With r²SCAN, we obtain for InGa3N4 in P1 a mean atomic volume of 12 Å³/atom.
Calculations on a nanosheet of ordered W0.5Mo0.5O3 in Pmc21 (2 layers) with HSE06@PBE yield a calculated bandgap of 2.2 eV.
With HSE06@PBE, we obtain for the (10-10) surface of HgTe in P3221 (6.9 Å film) an ionization potential of 5.2 eV. Measurements on HgTe (F-43m) find an ionisation energy of 5.5 eV (photoelectric threshold).
With r²SCAN, we obtain for a v_Zn^{0} center in normal spinel zinc orthostannate (28-atom cell, from the pure elements) an energy of formation of 6.4 eV.
Calculations on the (111) surface of cubic SrF2 in Fm-3m (6.8 Å film) with GGA-PBE yield an average nearest-neighbour interatomic distance of 2.504 angstrom, a slab thickness between the outermost nuclei of 5.010 angstrom and a shortest nearest-neighbor distance of 2.490 angstrom.
Calculations on Sc4AlN5 in C2/m with r²SCAN yield a hole eff. mass (directional harmonic avg.) of 0.403 m₀.
With GGA-PBE, we obtain for ordered Zr0.5Ti0.5C in P4/mmm a formation energy of -0.8 eV/atom.
With GGA-PBE, we obtain for a (010)-oriented surface of ordered Si0.5Ge0.5 in Imm2 (11.9 Å film, hydrogen-capped) a calculated direct band gap of 1.047 eV.